DFT results

cubic Ta (tantalum) [Im-3m, #229] (in tension along [111], other stresses relaxed) was studied in r²SCAN (remark: not checked against measurements; the structure may change to another form before the highest stress; in r2SCAN an instability sets in before the peak), where its engineering tensile strain at peak stress equals 37.5 %.

A surface Si atom (bonded to H and 3 O; 1.3 Å below the adsorbate-free surface's top heavy atom) beside reacted SiHCl3 (split into Cl3Si (on O) and H (on Si)) on dried amorphous SiO<sub>2</sub> substrate with exposed, strained silicon sites and 1.4 × 10¹⁴ free OH groups per cm² (coverage 0.69 per nm²) was studied in r2SCAN on r2SCAN+rVV10 geometries (remark: one small patch, and a learned potential made the glass; the surface is metastable, as it has a lower form; other products may be lower), where its ground-state partial charge on Si from Bader analysis equals 3.10 e and its QTAIM charge of Si in the presence of the core hole, including the hole's charge equals 3.01 e.